Simulation summary

* CoNi<sub>9</sub>Ga<sub>2</sub> (space group P4/mmm): r2SCAN V<sub>zz</sub> at the Co nucleus -3.60 ×10²¹ V/m², cobalt electric field gradient (EFG) asymmetry parameter 0.00, Co quadrupolar coupling magnitude 36.6 MHz, highest ν<sub>NQR</sub>(Co) 7.84 MHz, V<sub>zz</sub> at the Ga nucleus 0.04 ×10²¹ V/m²
* LuRhIn<sub>5</sub> (space group P4/mmm): r2SCAN V<sub>zz</sub> at the Lu nucleus -2.74 ×10²¹ V/m², lutetium electric field gradient (EFG) asymmetry parameter 0.00, Lu quadrupolar coupling magnitude 231 MHz, highest ν<sub>NQR</sub>(Lu) 49.6 MHz